Computed values

crystal, space group, case, theory, remark, result
monoclinic ZrO2, -, "interstitial C (C_i), charge +1, spin 1/2, about C1 symmetry, nucleus: Zr with 7 O at 2.07 to 2.37 Å and 1 C at 2.34 Å, 2.34 Å from the atom with the most spin", r2SCAN on HSE06 geometries, this charge is never the stable one; the isotropic part lacks core polarization; in a test radical the isotropic part was over 25% off the all-electron value, anisotropic component (A∥ − A_iso)/2 of the ⁹¹Zr hyperfine tensor -0.66 MHz
NiSi, No. 62, "(010) slab, MnP-type structure, axes b < a < c, 16.7 Å slab, relaxed in the 1×1 cell, cut between atomic planes 1.67 Å apart, with Ni and Si outermost on both sides, for the outermost Si atom", r²SCAN, -, outward displacement from the ideal bulk position -0.05 Å; in-plane shift Δr_∥ from the bulk lattice site 0.09 Å; Bader effective charge Q 0.38 e; minimum Si-Ni distance 2.251 Å
ZrN, No. 225, "Si randomly substituted for Zr, 6% of Zr sites, equivalent to 2.9 per 100 total lattice sites", GGA-PBEsol, -, DOS at E_F 0.32 states/(eV atom)
the gas-phase dissociation AlMe2(vinyl) → AlMe(vinyl) + CH3, -, -, CCSD(T)//ωB97X-D3(BJ), not checked against measurements, BDE at 0 K 3.57 eV